Simulation summary

Task: estimate the r2SCAN+rVV10 result for tetragonal (P42/nmc) HfO₂ doped with 6.25 at.% Ce (cation basis) (coherent with the (111) plane of the polar phase at -1% biaxial strain, in its own most stable orientation, one SQS supercell (Hf₃₀Ce₂O₆₄)) (remark: this method missed its lab check; the tetragonal cell is distorted, and is tetragonal only on average).
Answer: energy relative to the polar Pca21 film 60.5 meV per formula unit

Task: estimate the PBEsol result for tetragonal P42/nmc ZrO₂ with Al substituting 6.25% of the cation sites and charge-compensating vacancies on 1.56% of the O sites (coherent with the (111) plane of the polar phase at +1% biaxial strain, in its own most stable orientation, one SQS supercell (Zr₃₀Al₂O₆₃)) (remark: the same calculation in r2SCAN+rVV10 missed its lab check).
Answer: energy relative to the polar Pca21 film 6.4 meV per formula unit

Task: estimate the r2SCAN+rVV10 result for Sr-doped antipolar orthorhombic Pbca ZrO₂ with 3.12% Sr on the cation sites and 1.56% charge-compensating O vacancies on the O sites (coherent with the (111) plane of the polar phase at +2% biaxial strain, in its own most stable orientation, one SQS supercell (Zr₃₁SrO₆₃)) (remark: not checked against measurements).
Answer: energy relative to the polar Pca21 film -2.0 meV per formula unit

Task: estimate the LDA result for antipolar orthorhombic (Pbca) Hf0.5Zr0.5O2 with Ce on 6.25% of the cation sites (clamped to the polar phase's (001) plane at 0% biaxial strain, in its own lowest orientation, one quasi-random Hf15Zr15Ce2O64 cell) (remark: not checked against measurements).
Answer: energy relative to the polar Pca21 film -10.8 meV per formula unit

Task: estimate the HSE06 on r2SCAN+rVV10 geometries result for HfO₂ in the centrosymmetric, antipolar orthorhombic Pbca structure (-1% biaxial strain relative to the polar phase's (111) plane, lowest-energy orientation for this phase) (remark: not checked against measurements).
Answer: energy relative to the polar Pca21 film -17.9 meV per formula unit

Q: What does HSE06 on r2SCAN+rVV10 geometries give for tetragonal P42/nmc HfO₂ with Ba substituting 3.12% of the cation sites and charge-compensating vacancies on 1.56% of the O sites (coherent with the (111) plane of the polar phase at +2% biaxial strain, in its own most stable orientation, one SQS supercell (Hf₃₁BaO₆₃)) (remark: the same calculation in r2SCAN+rVV10 missed its lab check; the tetragonal cell is distorted, and is tetragonal only on average)?
A: The energy relative to the polar Pca21 film is 43.3 meV per formula unit.

Task: estimate the r²SCAN result for tetragonal P42/nmc Hf₀.₅Zr₀.₅O₂ with Y substituting 6.25% of the cation sites and charge-compensating vacancies on 1.56% of the O sites (coherent with the (111) plane of the polar phase at -2% biaxial strain, in its own most stable orientation, one SQS supercell (Hf₁₅Zr₁₅Y₂O₆₃)) (remark: the same calculation in r2SCAN+rVV10 missed its lab check; the tetragonal cell is distorted, and is tetragonal only on average).
Answer: energy relative to the polar Pca21 film 1.1 meV per formula unit

Q: What does r²SCAN give for Sc-substituted polar orthorhombic Hf₀.₅Zr₀.₅O₂ with Sc on 6.25% of cation sites and 1.56% of the O sites vacant to compensate it (coherent with the (111) plane of the polar phase at 0% biaxial strain, in its own most stable orientation, one SQS supercell (Hf₁₅Zr₁₅Sc₂O₆₃)) (remark: not checked against measurements)?
A: The energy relative to the polar Pca21 film is -0.1 meV per formula unit.

Task: estimate the LDA result for ZrO₂ + 6.25 at.% Ti (cation basis), orthorhombic Pbca, antipolar (coherent with the (111) plane of the polar phase at -2% biaxial strain, in its own most stable orientation, one SQS supercell (Zr₃₀Ti₂O₆₄)) (remark: not checked against measurements).
Answer: energy relative to the polar Pca21 film -19.9 meV per formula unit

Task: estimate the r2SCAN+rVV10 result for polar orthorhombic (Pca21) ZrO2 with Mg on 3.12% of the cation sites and compensating vacancies on 1.56% of the O sites (clamped to the polar phase's (001) plane at +1% biaxial strain, in its own lowest orientation, one quasi-random Zr31MgO63 cell) (remark: not checked against measurements).
Answer: energy relative to the polar Pca21 film -5.3 meV per formula unit

Task: estimate the r2SCAN+rVV10 result for tetragonal (P42/nmc) Hf0.5Zr0.5O2 with Ga on 6.25% of the cation sites and compensating vacancies on 1.56% of the O sites (clamped to the polar phase's (001) plane at -1% biaxial strain, in its own lowest orientation, one quasi-random Hf15Zr15Ga2O63 cell) (remark: this method missed its lab check).
Answer: energy relative to the polar Pca21 film 13.2 meV per formula unit

Q: What does r²SCAN give for non-polar orthorhombic (Pbcn) HfO2 with uncompensated vacancies on 3.12% of the O sites (in its most stable orientation for a coherent match to the (001) plane of the polar polymorph under 0% biaxial strain, Hf₃₂O₆₂ supercell) (remark: not checked against measurements)?
A: The energy relative to the polar Pca21 film is 68.8 meV per formula unit.

Q: What does r2SCAN+rVV10 give for tetragonal (P42/nmc) ZrO₂ doped with 6.25 at.% Ge (cation basis) (coherent with the (111) plane of the polar phase at -1% biaxial strain, in its own most stable orientation, one SQS supercell (Zr₃₀Ge₂O₆₄)) (remark: this method missed its lab check)?
A: The energy relative to the polar Pca21 film is -25.8 meV per formula unit.

Task: estimate the r²SCAN result for antipolar orthorhombic (Pbca) Hf0.5Zr0.5O2 with Al on 6.25% of the cation sites and compensating vacancies on 1.56% of the O sites (clamped to the polar phase's (001) plane at 0% biaxial strain, in its own lowest orientation, one quasi-random Hf15Zr15Al2O63 cell) (remark: not checked against measurements).
Answer: energy relative to the polar Pca21 film 6.6 meV per formula unit

Q: What does r²SCAN give for polar orthorhombic ZrO₂ with Ce substituting for 6.25% of the cations (coherent with the (001) plane of the polar phase at 0% biaxial strain, in its own most stable orientation, one SQS supercell (Zr₃₀Ce₂O₆₄)) (remark: not checked against measurements)?
A: The energy relative to the polar Pca21 film is 0.0 meV per formula unit.

Q: What does r²SCAN give for antipolar orthorhombic (Pbca) ZrO₂ co-doped with 6.25 cat.% Y and 6.25 cat.% Nb (coherent with the (001) plane of the polar phase at 0% biaxial strain, in its own most stable orientation, one SQS supercell (Zr₂₈Y₂Nb₂O₆₄)) (remark: not checked against measurements)?
A: The energy relative to the polar Pca21 film is -7.2 meV per formula unit.

Q: What does HSE06 on r2SCAN+rVV10 geometries give for polar orthorhombic (Pca21) Hf0.5Zr0.5O2 with Ge on 6.25% of the cation sites (clamped to the polar phase's (111) plane at +1% biaxial strain, in its own lowest orientation, one quasi-random Hf15Zr15Ge2O64 cell) (remark: not checked against measurements)?
A: The energy relative to the polar Pca21 film is 0.0 meV per formula unit.

Q: What does LDA give for polar orthorhombic (Pca21) ZrO2 with Y on 6.25% of the cation sites and Ta on 6.25% of the cation sites (clamped to the polar phase's (001) plane at +2% biaxial strain, in its own lowest orientation, one quasi-random Zr28Y2Ta2O64 cell) (remark: not checked against measurements)?
A: The energy relative to the polar Pca21 film is -9.5 meV per formula unit.

Q: What does PBEsol give for tetragonal (P42/nmc) Hf₀.₅Zr₀.₅O₂ doped with 6.25 at.% Ti (cation basis) (coherent with the (001) plane of the polar phase at -2% biaxial strain, in its own most stable orientation, one SQS supercell (Hf₁₅Zr₁₅Ti₂O₆₄)) (remark: the same calculation in r2SCAN+rVV10 missed its lab check)?
A: The energy relative to the polar Pca21 film is 39.5 meV per formula unit.

Task: estimate the r2SCAN+rVV10 result for HfO₂ + 6.25 at.% Ti (cation basis), orthorhombic Pbca, antipolar (coherent with the (111) plane of the polar phase at +3% biaxial strain, in its own most stable orientation, one SQS supercell (Hf₃₀Ti₂O₆₄)) (remark: not checked against measurements).
Answer: energy relative to the polar Pca21 film 14.9 meV per formula unit

Q: What does LDA give for monoclinic HfO₂ (P21/c) with uncompensated O vacancies on 1.56% of O sites (in its most stable orientation for a coherent match to the (111) plane of the polar polymorph under 0% biaxial strain, Hf₃₂O₆₃ supercell) (remark: not checked against measurements; the monoclinic phase is strongly distorted)?
A: The energy relative to the polar Pca21 film is 62.4 meV per formula unit.

Task: estimate the LDA result for monoclinic Hf₀.₅Zr₀.₅O₂ (P21/c) with uncompensated O vacancies on 1.56% of O sites (coherent with the (001) plane of the polar phase at -2% biaxial strain, in its own most stable orientation, one SQS supercell (Hf₁₆Zr₁₆O₆₃)) (remark: not checked against measurements).
Answer: energy relative to the polar Pca21 film -28.1 meV per formula unit

Q: What does r2SCAN+rVV10 give for tetragonal P42/nmc Hf₀.₅Zr₀.₅O₂ with Mg substituting 3.12% of the cation sites and charge-compensating vacancies on 1.56% of the O sites (coherent with the (001) plane of the polar phase at -3% biaxial strain, in its own most stable orientation, one SQS supercell (Zr₁₆Hf₁₅MgO₆₃)) (remark: this method missed its lab check)?
A: The energy relative to the polar Pca21 film is 4.0 meV per formula unit.

Q: What does r2SCAN+rVV10 give for Sr-doped antipolar orthorhombic Pbca HfO₂ with 3.12% Sr on the cation sites and 1.56% charge-compensating O vacancies on the O sites (coherent with the (111) plane of the polar phase at 0% biaxial strain, in its own most stable orientation, one SQS supercell (Hf₃₁SrO₆₃)) (remark: not checked against measurements)?
A: The energy relative to the polar Pca21 film is -18.4 meV per formula unit.

Task: estimate the HSE06 on r2SCAN+rVV10 geometries result for Ca-substituted polar orthorhombic Hf₀.₅Zr₀.₅O₂ with Ca on 3.12% of cation sites and 1.56% of the O sites vacant to compensate it (coherent with the (111) plane of the polar phase at 0% biaxial strain, in its own most stable orientation, one SQS supercell (Zr₁₆Hf₁₅CaO₆₃)) (remark: not checked against measurements).
Answer: energy relative to the polar Pca21 film 0.0 meV per formula unit

Q: What does r2SCAN+rVV10 give for antipolar orthorhombic (Pbca) Hf0.5Zr0.5O2 with La on 6.25% of the cation sites and compensating vacancies on 1.56% of the O sites (clamped to the polar phase's (001) plane at +3% biaxial strain, in its own lowest orientation, one quasi-random Hf15Zr15La2O63 cell) (remark: not checked against measurements)?
A: The energy relative to the polar Pca21 film is -22.8 meV per formula unit.

Q: What does r2SCAN+rVV10 give for Gd-substituted polar orthorhombic ZrO₂ with Gd on 6.25% of cation sites and 1.56% of the O sites vacant to compensate it (coherent with the (001) plane of the polar phase at -2% biaxial strain, in its own most stable orientation, one SQS supercell (Zr₃₀Gd₂O₆₃)) (remark: not checked against measurements)?
A: The energy relative to the polar Pca21 film is -25.3 meV per formula unit.

Task: estimate the HSE06 on r2SCAN+rVV10 geometries result for monoclinic (P21/c) ZrO2 with Sc on 6.25% of the cation sites and compensating vacancies on 1.56% of the O sites (clamped to the polar phase's (111) plane at +1% biaxial strain, in its own lowest orientation, one quasi-random Zr30Sc2O63 cell) (remark: not checked against measurements).
Answer: energy relative to the polar Pca21 film 25.9 meV per formula unit

Q: What does LDA give for tetragonal P42/nmc HfO₂ with Al substituting 6.25% of the cation sites and charge-compensating vacancies on 1.56% of the O sites (coherent with the (001) plane of the polar phase at -3% biaxial strain, in its own most stable orientation, one SQS supercell (Hf₃₀Al₂O₆₃)) (remark: the same calculation in r2SCAN+rVV10 missed its lab check; the tetragonal cell is distorted, and is tetragonal only on average)?
A: The energy relative to the polar Pca21 film is -5.6 meV per formula unit.

Task: estimate the r2SCAN+rVV10 result for polar orthorhombic (Pca21) ZrO2 (clamped to the polar phase's (111) plane at -3% biaxial strain, in its own lowest orientation) (remark: not checked against measurements).
Answer: energy relative to the polar Pca21 film -0.8 meV per formula unit

Q: What does r2SCAN+rVV10 give for polar orthorhombic (Pca21) HfO2 with Sc on 6.25% of the cation sites and compensating vacancies on 1.56% of the O sites (clamped to the polar phase's (001) plane at -3% biaxial strain, in its own lowest orientation, one quasi-random Hf30Sc2O63 cell) (remark: not checked against measurements)?
A: The energy relative to the polar Pca21 film is -64.5 meV per formula unit.

Q: What does LDA give for silicon-doped HfO₂, monoclinic P21/c polymorph, 6.25% cation-site doping (coherent with the (111) plane of the polar phase at -2% biaxial strain, in its own most stable orientation, one SQS supercell (Hf₃₀Si₂O₆₄)) (remark: not checked against measurements; the monoclinic phase is strongly distorted)?
A: The energy relative to the polar Pca21 film is -21.7 meV per formula unit.